Computed values

Calculations on tetragonal Ca2TiCrO6 (space group P4/mmm, #123) with DFT (r2SCAN) (remark: doubtful: it includes the strain energy of another functional's geometry) yield an energy of formation of -3.00 eV/atom.
Calculations on rhombohedral Cr6PSb5 (space group R32, #155) with DFT (PBEsol) yield an energy of formation of 0.07 eV/atom.
Calculations on YSc2InN4 (space group P2/m) with DFT (PBE) yield an energy of formation of -1.27 eV/atom.
Calculations on rhombohedral ordered GeS0.5Se0.5 (space group R-3m, #166) with DFT (PBEsol) yield an energy of formation of -0.25 eV/atom.
With MACE-MPA-0 (machine-learned potential), we obtain for Pb4C3Ge (space group P3m1) (remark: doubtful: it includes the strain energy of another functional's geometry) an energy of formation of 1.19 eV/atom.
Calculations on trigonal Mg3Sb2 (space group P-3m1, #164) with LAK (remark: doubtful: it includes the strain energy of another functional's geometry) yield an energy of formation of -0.31 eV/atom. In the lab, it shows a formation enthalpy of -68.1 kcal/mol, or -0.591 eV/atom.
Calculations on NaAg2 (space group Fd-3m) with SevenNet-l3i5 (machine-learned potential) yield an energy of formation of -0.09 eV/atom.
With PBE+U, we obtain for monoclinic ordered CoW0.5Mo0.5O4 (space group C2/m, #12) an energy of formation of -1.83 eV/atom.
With TPSS, we obtain for trigonal TiTaCN (space group P3m1, #156) (remark: doubtful: it includes the strain energy of another functional's geometry) an energy of formation of -0.81 eV/atom.
With PET-MAD-S 1.6 (machine-learned potential), we obtain for InAlN2 (space group I-42d) an energy of formation of -0.85 eV/atom.
Calculations on monoclinic TaW6Mo (space group P2/m, #10) with DFT (r2SCAN) (remark: doubtful: it includes the strain energy of another functional's geometry) yield an energy of formation of -0.04 eV/atom.
Calculations on trigonal HfZrTiN3 (space group P3m1, #156) with vdW-DF2 (remark: doubtful: it includes the strain energy of another functional's geometry) yield an energy of formation of -1.80 eV/atom.
With DFT (PBE), we obtain for tetragonal ordered HfGe0.5Si0.5O4 (space group I-4, #82) an energy of formation of -2.80 eV/atom.
With DFT (PBEsol), we obtain for tetragonal Pb2CuTeO6 (space group I4/m, #87) an energy of formation of -0.99 eV/atom.
Calculations on TiNi (space group P4/nmm) with DFT (r2SCAN) (remark: doubtful: it includes the strain energy of another functional's geometry) yield an energy of formation of -0.28 eV/atom. In experiments on TiNi (B2, Pm-3m), the formation enthalpy is -67 kJ/mol.
Calculations on tetragonal ordered Ca0.5Sr0.5O2 (space group I422, #97) with PBEsol+D3 yield an energy of formation of -2.12 eV/atom.
Calculations on monoclinic ordered GeS0.5Se1.5 (space group C2, #5) with revPBE yield an energy of formation of -0.26 eV/atom.
Calculations on orthorhombic Al3PAs2 (space group Imm2, #44) with rSCAN (remark: doubtful: it includes the strain energy of another functional's geometry) yield an energy of formation of -0.69 eV/atom.
With DFT-LDA, we obtain for trigonal Cr3NiBi4 (space group P-3m1, #164) (remark: doubtful: it includes the strain energy of another functional's geometry) an energy of formation of 0.47 eV/atom.
Calculations on trigonal NbWC (space group P3m1, #156) with DFT (r2SCAN) (remark: doubtful: it includes the strain energy of another functional's geometry) yield an energy of formation of -0.36 eV/atom.
Calculations on tetragonal ordered Hf0.5Ti0.5N (space group P4/mmm, #123) with DFT (r2SCAN) (remark: doubtful: it includes the strain energy of another functional's geometry) yield an energy of formation of -1.88 eV/atom.
With SCAN, we obtain for hexagonal CoAg (space group P-6m2, #187) an energy of formation of 0.39 eV/atom.
Calculations on monoclinic In5GaAs6 (space group Cm, #8) with PET-MAD-S 1.6 (machine-learned potential) yield an energy of formation of -0.38 eV/atom.
Calculations on hexagonal GaCrP (space group P-62m, #189) with PET-OMat-S (machine-learned potential) yield an energy of formation of -0.06 eV/atom.